{"formula": "YMoN3", "sg": "Cmcm, no. 63", "xc": "PBEsol", "V/N [Å^3/atom]": 13}
{"formula": "PtSnSb", "sg": "Pmn21", "xc": "PBEsol", "V/N [Å^3/atom]": 23}